Benchmark for KBiW2O8 (C2/c)

### Density
| source | value | notes |
|---|---|---|
| DFT-HSE06 | 7.42 g/cm³ | calculated |
| DFT-r2SCAN | 7.46 g/cm³ | calculated |
| expt. | 7.51 g/cm³ | single crystal, calculated from the unit cell, X-ray density |